DFT results

r²SCAN+rVV10 predicts that a free-standing cubic (P$\bar{4}$3m) HfO$_2$(111) slab with 5 cation layers (H$_2$O coverage of 4 per 44 Å² on each side) (remark: not checked against measurements; the film left that phase as it relaxed, and what it became depends on the search) has an excess energy per surface area (mean of both faces, relative to the crystal and free H2O at 0 K) of -0.369 J/m² and an energy relative to the bulk monoclinic (P21/c) phase and free H2O at 0 K of 49.9 meV per cation.
r²SCAN on r²SCAN+rVV10 geometries predicts that a Pca2_1 ZrO$_2$ (101) slab in vacuum (8 cation layers) (polar axis ∥ c, double-sided H$_2$O adsorption at 1 per 37 Å² per face) (remark: not checked against measurements; includes the effect of the field from its faces' net charge; it may have no barrier to the lower form; only metastable) has an excess energy per surface area (mean of both faces, relative to the crystal and free H2O at 0 K) of 1.077 J/m² and an energy relative to the bulk monoclinic (P21/c) phase and free H2O at 0 K of 361.6 meV per cation.